[harmonic transition-state theory on optB88-vdW//rev-vdW-DF2] the reaction N2H4* → 2 NH2* on Mo(110) precovered with 8.9 Cl per nm², 1.12 nm² cell (remark: the same calculation in rev-vdW-DF2 missed its lab check on clean surfaces' barriers; the layer rearranges into a higher form than its reference, and a lower one may exist; any barrier to entering the layer is left out): log10 of the reactive sticking coefficient at 300 °C, neglecting site blocking by the layer = -6.6
[HSE06 hybrid DFT] cubic boron monoarsenide, interstitial Fe atom (Fe_i): Fe–B nearest-neighbour bond length for charge +1 = 2.09 Å